DFT results

According to DFT (PBEsol), CaAgRhH6 (F-43m) (-1.5% uniaxial strain along [001]) has a total (electronic + ionic) dielectric constant of 11.

Measurements on unstrained Mg3V2O8 (orthorhombic, Cmce) find a static permittivity of 9.1 (ceramic, microwave frequency, sintered at 1050 C). At the r2SCAN meta-GGA level, magnesium orthovanadate (Mg3V2O8) (Cmce, no. 64) (+1% biaxial strain in the (100) plane) shows a total (electronic + ionic) dielectric constant of 9.

Experiment gives Ga2O3 (β, monoclinic, C2/m) a static permittivity of 10. At the DFT (PBEsol) level, Ga2O3 (Ia-3) shows a total (electronic + ionic) dielectric constant of 13.

According to DFT (PBEsol), MgIn2Se2Te2 (C2, no. 5) (remark: doubtful) has a total (electronic + ionic) dielectric constant of 11.

At the DFT (PBEsol) level, CsIrTe2 (R-3m, no. 166) (+1.5% uniaxial strain along [0001]) (remark: doubtful) shows a total (electronic + ionic) dielectric constant of 16.

According to DFT (PBEsol), SrGe4O9 (C2, no. 5) (on the lattice of CaGe4O9) has a total (electronic + ionic) dielectric constant of 14.

At the DFT (PBEsol) level, CsLiZnTe2 (P3m1) (remark: doubtful) shows a total (electronic + ionic) dielectric constant of 11.

According to r2SCAN meta-GGA, NaLiAg2Sr2S4 (Cm) has a total (electronic + ionic) dielectric constant of 11.

According to DFT (PBEsol), CaAl2Te4 (P4/nbm) (+1% biaxial strain in the (001) plane, other dimensions held) (remark: doubtful) has a total (electronic + ionic) dielectric constant of 14.

As measured, GaN (F-43m) has a static permittivity of 9.3 (zincblende). According to DFT (PBEsol), zinc blende gallium mononitride has a total (electronic + ionic) dielectric constant of 11.

At the r2SCAN meta-GGA level, RbClF2 (R-3m) shows a total (electronic + ionic) dielectric constant of 6.

According to DFT (PBEsol), Ca5MgSe6 (Cm, no. 8) has a total (electronic + ionic) dielectric constant of 7.

According to DFT (PBEsol), Cs2K2BeAs2 (R-3m, no. 166) (remark: doubtful) has a total (electronic + ionic) dielectric constant of 9.

According to r2SCAN meta-GGA, CsRbTe (P4/nmm, no. 129) (-3% biaxial strain in the (001) plane) has a total (electronic + ionic) dielectric constant of 6.

According to DFT-LDA, Be2C3 (Pnnm, no. 58) has a total (electronic + ionic) dielectric constant of 13.

According to DFT (PBEsol), ordered YTlS0.5Se1.5 (P3m1, no. 156) has a total (electronic + ionic) dielectric constant of 22.

At the r2SCAN meta-GGA level, SrCa5O6 (C2/m, no. 12) (-1.5% biaxial strain in the (001) plane) shows a total (electronic + ionic) dielectric constant of 14.

At the DFT (PBEsol) level, Ga2TaSbO8 (Cmmm, no. 65) shows a total (electronic + ionic) dielectric constant of 28.

According to r2SCAN meta-GGA, ordered NaLaSe1.5S0.5 (Cm, no. 8) has a total (electronic + ionic) dielectric constant of 14.

At the DFT-LDA level, Ca2H2BrI (P4mm, no. 99) shows a total (electronic + ionic) dielectric constant of 9.

According to DFT (PBEsol), Sc2WN4 (Fddd) (remark: doubtful) has a total (electronic + ionic) dielectric constant of 34.

Experiment gives unstrained ZnSe (cubic, F-43m) a static permittivity of 9.25 (constant stress). According to DFT (PBEsol), zinc monoselenide (ZnSe) (P3m1, no. 156) (+3% biaxial strain in the (0001) plane) (remark: doubtful) has a total (electronic + ionic) dielectric constant of 11.

According to r2SCAN meta-GGA, Ca2Zn3CdSe2Te4 (C2) has a total (electronic + ionic) dielectric constant of 9.

When YAlO3 (Pnma) is measured, the static permittivity is 16 (300 K, at 10 GHz). According to DFT (PBEsol), yttrium monoaluminate (YAlO3) (Pnma, no. 62) has a total (electronic + ionic) dielectric constant of 17.